a parallel bilayer of CdBr2 in AbC BcA stacking, sites lettered from the bottom, anions in capitals / rev-vdW-DF2 (remark: not checked against measurements; sensitive to the choice of valence shells) / energy relative to AbC AbC stacking: 2.29 meV per unit cell / interlayer spacing between the facing atomic planes: 3.180 Å
ZrSSe on SnS2 with the Se plane at the interface (Se-Zr-S upward), AbC BcA stacking, bottom-up stacking notation, uppercase anions, strained into a commensurate 1×1 cell / r2SCAN+rVV10 (remark: not checked against measurements) / energy relative to AbC AbC stacking: 13.27 meV per unit cell / interlayer spacing between the facing atomic planes: 3.148 Å / electrostatic potential step (vacuum above minus below): 102.3 mV / interlayer shear mode of rigid layers: 15.0 cm-1 / interlayer breathing mode of rigid layers: 33.2 cm-1 / electron transfer from the lower layer to the upper: -1.95 ×10¹² cm⁻²